non-crystalline In-Zn oxide of metal composition In:Zn = 5:1, O atom (bonded to 3 In; 2.87 Å from the defect) at an O vacancy (charge 0; the missing O was bonded to 3 In; nearest metals In at 1.8 Å, In at 1.9 Å, In at 2.2 Å, Zn at 3.4 Å and Zn at 3.5 Å)
functional: LAK on r2SCAN geometries
remark: such values missed their lab check; a learned potential made the glass; it may ionize in a larger cell; includes a lasting rearrangement of the glass; the sign means little, as η is near 1
¹⁷O QCC (C_Q): 2.65 MHz

the reaction cyclo[CH2CH2CH2CH2CH]* → cyclo[CH2CH2CH2CHCH]* + H* on Al/Cu-terminated θ-CuAl2(101)
functional: r2SCAN+rVV10//rev-vdW-DF2
remark: not checked against measurements
surface reaction energy ΔE, each adsorbate in its own cell: 0.59 eV

a-InGaZnO<sub>4</sub> obtained at a quenching rate of 3 K ps⁻¹, In atom (with a share of the trapped electrons; neighbours O at 2.22, 2.27, 2.34 and 2.39 Å; H at 2.12 Å; nearest metal In at 2.84 Å; 1.73 Å from the defect) at an O vacancy holding one H (charge -1; as H on metal; the missing O was bonded to 2 In and 2 Zn; nearest metals In at 1.7 Å, Zn at 1.9 Å, In at 2.1 Å, Zn at 2.4 Å and Ga at 3.4 Å)
functional: DFT (r2SCAN)
remark: not checked against measurements; a learned potential made the glass; it may ionize in a larger cell; metals trap two of the electrons, and in HSE06 such forms are almost never as stable as charge +1; without the cell's charged background, about 0.2 eV higher per unit of positive charge; with the core hole its sign may differ
initial-state chemical shift of the In 1s binding energy from its mean in the defect-free film: 0.77 eV
defect-induced initial-state shift in the In 1s binding energy of the same atom: 0.43 eV

subsurface interstitial F under the N-terminated ε-TaN(10-11) surface, the most weakly bound atom of an adsorbed layer of 4.8 F atoms/nm² (4 per cell), with the others left on the surface, most stable site up to 2.15 Å deep
functional: rev-vdW-DF2
remark: metastable, as a structure with a displaced host atom lies lower
wavenumber ν̃ of the lowest of three localised fluorine vibrations in a static lattice: 501 1/cm
frequency ν of the second stiffest of the three localized F modes with the host held fixed: 521 1/cm
highest of the three vibrational frequencies of F (host atoms fixed): 557 1/cm